First-principles data

When Mg2TiSiO6 (R3) (+0.8% biaxial strain in the (10-10) plane) is calculated with DFT-r2SCAN, the calculated smallest direct gap is 3.928 eV.
When Ga3AlN4 (P3m1) (+3% biaxial strain in the (0001) plane) is calculated with DFT-PBEsol (remark: without LO-TO splitting), the highest zone-center phonon frequency is 732 cm⁻¹.
We ran PBE+D3 on NaLiSn4As4 (P2/m) (+1.6% biaxial strain in the (001) plane) and found that its calculated band gap is 0.00 eV.
We ran DFT-PBE on tetragonal barium metatitanate (uniaxial strain ε = +0.5% along [001]) (remark: doubtful) and found that its mean electron effective mass is 0.66 electron masses. Experiment gives unstrained BaTiO3 (P4mm) an electron mass of 6.5 m_e.
When CdBe3S2Te2 (Cmm2, no. 35) is calculated with SevenNet-0 (machine-learned potential), the lowest optical phonon at the zone centre (negative if imaginary) is 59.11 cm⁻¹.
We ran DFT-PBE on Ta2S5 (I4/mmm) and found that its volume is 34.4 Å³ per atom.
We ran HSE06@PBE on Ba3HfSn2O9 (P4/mmm) and found that its calculated band gap is 3.14 eV.
When zincblende SnGe (4.5 GPa) is calculated with PET-OMat-S (machine-learned potential) (remark: without LO-TO splitting), the highest zone-center phonon frequency is 244 cm⁻¹.